Compound; Space group; Case; Functional; Remark; Result; experimental value
wurtzite SiC; -; (10-10) surface plane, H-terminated 8.0 Å slab; DFT (PBEsol); -; VBM depth below vacuum 4.96 eV; -
HInO2; #31; (110) surface plane, 13.6 Å thick; MACE-MPA-0 (machine-learned potential); -; E_surf 0.76 J m⁻²; -
alpha-cristobalite GeO2; -; (001) surface plane, 9.1 Å thick; hybrid DFT (HSE06); -; calculated band-gap energy 3.75 eV; bulk GeO2 (rutile, P42/mnm): optical gap = 5.35 eV (direct-allowed transition)
intermetallic MoIr; #166; neutral V(Ir) defect, simulation box of 32 atoms; r²SCAN+SOC; -; DOS within ~0.4 eV of EF 0.801 states/eV per atom; -
cadmium zinc selenide (CdZnSe2); #156; -; revPBE+D3(BJ); -; hole eff. mass (directional harmonic avg.) 0.219 m0; -
Ga2SbBi; #122; (110) surface plane, 4.5 Å thick; DFT (PBE); -; calculated band-gap energy 0.79 eV; -
yttrium scandium indium nitride (Y2ScInN4); #139; neutral V(In) defect, simulation box of 32 atoms; DFT (r2SCAN); doubtful: the moment doesn't fit the electron count, so bands are partly filled on this k-mesh; "M_tot per cell 2.259 Bohr magnetons; largest on-site spin moment 0.273 Bohr magnetons"; -
Nb2CP; P63/mmc; Mo substituting for Nb, 1 in 16; rSCAN; doubtful: it includes the strain energy of another functional's geometry; substitution energy E_sub 1.31 eV; -